Calculated properties

crystal	symmetry	theory	cohesion energy [eV/atom]	experiment
Ba3MgSb2O9	P63/mmc	r2SCAN meta-GGA	5.10	-
YAH (AlO$_{3}$Y)	-	r2SCAN+rVV10	6.91	-
tetragonal BNi$_{2}$	#140	r2SCAN meta-GGA	5.45	-
cubic NU	#225	r2SCAN meta-GGA	6.64	cohesive energy = 1286 kJ/mol, or 6.664 eV per atom (heats of formation)